HSE06 gives a LaFe3(BO3)4(01-12) slab [R32] (terminated by a half-occupied layer of O over FeB, a half-occupied layer of O and O, from the bulk band edges) an electron affinity of 3.64 eV.
HSE06 gives the (010) surface of In2Te3 [Imm2] (ending in half a plane of Te over Te and In, from the bulk band edges) an ionization energy of 5.50 eV.